Task: estimate the PBEsol result for FeB<sub>2</sub> [P6/mmm, hexagonal].
Answer: density of states within about 0.2 eV of the Fermi energy 0.650 states/eV per atom, average Fermi velocity 3.346 10⁵ m/s, spin polarisation near the Fermi level -46.68 % and largest single-site spin moment (m<sub>max</sub>) 0.596 Bohr magnetons

Q: What does PBEsol give for Zr<sub>2</sub>C [P-3m1, trigonal]?
A: The density of states within about 0.2 eV of the Fermi energy is 0.700 states/eV per atom and the average Fermi velocity is 2.910 10⁵ m/s.

Task: estimate the r²SCAN+rVV10 result for LaNi<sub>3</sub>Rh<sub>2</sub> [Cmmm, orthorhombic].
Answer: density of states within about 0.2 eV of the Fermi energy 0.966 states/eV per atom

Q: What does r²SCAN give for ordered Sc<sub>2</sub>Si<sub>0.5</sub>Ge<sub>0.5</sub>S [I-4m2, tetragonal] (lattice parameters set to Y<sub>4</sub>SiGeS<sub>2</sub> values)?
A: The density of states within about 0.2 eV of the Fermi energy is 0.122 states/eV per atom.

Task: estimate the LAK result for ordered W<sub>0.5</sub>Mo<sub>0.5</sub> [Cmmm, orthorhombic] (lattice parameters set to TaMo values).
Answer: density of states within about 0.2 eV of the Fermi energy 0.459 states/eV per atom and average Fermi velocity 7.486 10⁵ m/s

Q: What does HSE06 give for AgPd<sub>5</sub>Al<sub>4</sub> [P4/mmm, tetragonal]?
A: The density of states within about 0.2 eV of the Fermi energy is 0.240 states/eV per atom.

Q: What does PBEsol give for SrNiCuZn [R3m, rhombohedral]?
A: The density of states within about 0.2 eV of the Fermi energy is 0.481 states/eV per atom, the average Fermi velocity is 5.024 10⁵ m/s, the G<sub>VRH</sub> is 28.33 GPa, the Young's modulus (Voigt–Reuss–Hill average) is 73.87 GPa, the elastic tensor component C<sub>11</sub> is 145.9 GPa and the elastic tensor component C<sub>12</sub> is 62.41 GPa.

Q: What does r²SCAN+SOC give for ordered Ta<sub>0.5</sub>Nb<sub>0.5</sub>Mo<sub>4</sub> [Cmmm, orthorhombic] ((001) in-plane biaxial strain of +1%) (remark: doubtful)?
A: The density of states within about 0.2 eV of the Fermi energy is 0.455 states/eV per atom.

Q: What does HSEsol give for CaAgZnSi<sub>2</sub> [I-4m2, tetragonal]?
A: The density of states within about 0.2 eV of the Fermi energy is 0.152 states/eV per atom, the G<sub>VRH</sub> is 53.98 GPa, the Young's modulus (Voigt–Reuss–Hill average) is 133.6 GPa, the elastic tensor component C<sub>11</sub> is 149.9 GPa, the elastic tensor component C<sub>12</sub> is 40.26 GPa and the elastic tensor component C<sub>13</sub> is 53.68 GPa.

Task: estimate the HSE06 result for FeNi<sub>5</sub> [P-6m2, hexagonal].
Answer: density of states within about 0.2 eV of the Fermi energy 0.336 states/eV per atom, spin polarisation near the Fermi level -36.16 % and largest single-site spin moment (m<sub>max</sub>) 3.148 Bohr magnetons

Q: What does PBEsol give for CoMoCu [P4/nmm, tetragonal]?
A: The density of states within about 0.2 eV of the Fermi energy is 0.777 states/eV per atom, the elastic tensor component C<sub>11</sub> is 258.8 GPa, the elastic tensor component C<sub>12</sub> is 263.0 GPa, the elastic tensor component C<sub>13</sub> is 163.7 GPa, the elastic tensor component C<sub>33</sub> is 329.0 GPa and the elastic tensor component C<sub>44</sub> is 86.55 GPa.

Task: estimate the MS-PBEl result for WVC<sub>2</sub> [Amm2, orthorhombic].
Answer: density of states within about 0.2 eV of the Fermi energy 0.719 states/eV per atom

Task: estimate the PBEsol result for Au2CdGeTe4 [I-42m] (on the lattice of Au2CdSiTe4).
Answer: density of states within about 0.2 eV of the Fermi energy 0.132 states/eV per atom

Task: estimate the HISS result for YbRu2P2 [I4/mmm].
Answer: density of states within about 0.2 eV of the Fermi energy 0.205 states/eV per atom

Q: What does LDA give for SrIrGe<sub>2</sub> [R-3m, rhombohedral] ((0001) in-plane biaxial strain of +2.25%)?
A: The density of states within about 0.2 eV of the Fermi energy is 0.661 states/eV per atom, the average Fermi velocity is 4.045 10⁵ m/s, the strain energy E<sub>s</sub> is 14.23 meV per atom and the ⟨σ<sub>∥</sub>⟩ (tension positive) is 4.988 GPa.

Task: estimate the LDA (VWN) result for NiCu<sub>2</sub> [I4/mmm, tetragonal] (lattice parameters set to NiAu<sub>2</sub> values) (remark: doubtful: the average over energy may be far from the value at the Fermi level itself, and can even change the other way).
Answer: density of states within about 0.2 eV of the Fermi energy 0.987 states/eV per atom and average Fermi velocity 2.865 10⁵ m/s

Q: What does HSE06 give for MgB [R-3m, rhombohedral]?
A: The density of states within about 0.2 eV of the Fermi energy is 0.165 states/eV per atom and the average Fermi velocity is 8.203 10⁵ m/s.

Q: What does PBEsol give for ZrCu<sub>2</sub>Hg [Fm-3m, cubic]?
A: The density of states within about 0.2 eV of the Fermi energy is 0.335 states/eV per atom and the average Fermi velocity is 5.609 10⁵ m/s.

Q: What does SCAN+rVV10 give for Au<sub>2</sub>AgGa [P4/mmm, tetragonal] (lattice parameters set to Pd<sub>2</sub>AgGa values)?
A: The density of states within about 0.2 eV of the Fermi energy is 0.232 states/eV per atom and the average Fermi velocity is 11.43 10⁵ m/s.

Q: What does MS1 give for Ta<sub>5</sub>Rh [C2/m, monoclinic]?
A: The density of states within about 0.2 eV of the Fermi energy is 0.557 states/eV per atom.

Q: What does HSE06+D3(BJ) give for ordered PtSe<sub>1.5</sub>Te<sub>0.5</sub> [P3m1, trigonal] (uniaxial strain ∥ [1-100]: -1%)?
A: The density of states within about 0.2 eV of the Fermi energy is 0.215 states/eV per atom, the strain energy E<sub>s</sub> is 0.953 meV per atom and the σ<sub>uniaxial</sub> (tensile > 0) is -1.497 GPa.

Q: What does HSE06 give for Ni2GaSb [P-6m2] (on the lattice of Ni2SnSb)?
A: The density of states within about 0.2 eV of the Fermi energy is 0.418 states/eV per atom and the average Fermi velocity is 8.169 10⁵ m/s.

Task: estimate the MS-B86bl result for rock-salt InN (uniaxial strain ∥ [110]: -1.5%).
Answer: density of states within about 0.2 eV of the Fermi energy 0.020 states/eV per atom, strain energy E<sub>s</sub> 2.971 meV per atom and σ<sub>uniaxial</sub> (tensile > 0) -4.379 GPa

Task: estimate the SCAN result for ScMgPd<sub>6</sub> [P4/mmm, tetragonal].
Answer: density of states within about 0.2 eV of the Fermi energy 0.907 states/eV per atom